[r²SCAN molecular dynamics] α-quartz SiO₂(0001) with 9.7 geminal silanols per nm² and an OH-for-Cl exchange density of 9.7 nm⁻², one impact of a neutral 50 eV Ar atom, incident along the normal, aimed at a point 0.1 Å from the highest Si atom, on a line that passes 1.31 Å from Cl 1.5 Å above the top and 0.10 Å from Si at the top, slab at 0 K (remark: not checked against measurements; one trajectory, not a mean): number of ruptured slab bonds left unhealed between the remaining atoms after relaxation = 4, N_new, new bonds in the slab between remaining atoms after relaxing = 6
[r²SCAN molecular dynamics] amorphous Si₃N₄ bearing fluorine and NH in a rearranged geometry, one impact of a neutral 15 eV Ar atom, incident along the normal, aimed at a point 0.1 Å from the highest Si atom, on a line that passes 0.69 Å from F 0.6 Å above the top and 0.10 Å from Si 0.8 Å below the top, slab at 0 K (remark: not checked against measurements; one trajectory, not a mean; a learned potential made the glass): number of target bonds broken and not re-formed = 0.00